Within r²SCAN+rVV10, a surface Ni atom (bonded to 4 Si, and to S of the adsorbate; 0.3 Å above the adsorbate-free surface's top heavy atom) beside intact adsorbed BuSH on bare NiSi(010), in the setting Pnma, whose b is the shortest axis (coverage 0.89 per nm²) (remark: the thin slab distorts; the surface is metastable, as it has a lower form; at best metastable, as a reacted form is lower) is found to have a shortest Ni–Si bond of 2.25 Å, a Ni-Si bond length (max) of 2.36 Å and a nickel–sulfur bond distance to the adsorbate of 2.25 Å.